formula, symmetry, case, functional, result
cubic scandia, Ia-3, "sodium substitutional on scandium, Wyckoff 8a site, 6-fold coordinated by O, mean neighbour distance 2.12 Å", DD-RSH-CAM, "distance from the Na atom to its nearest neighbour, O (charge -2) 2.32 Å; displacement of the Na atom from the lattice site (charge -2) 0.00 Å"
zirconium orthosilicate, I41/amd, sodium substitutional on zirconium, r2SCAN, "distance from the Na atom to its nearest neighbour, O (charge -3) 2.22 Å; displacement of the Na atom from the lattice site (charge -3) 0.00 Å"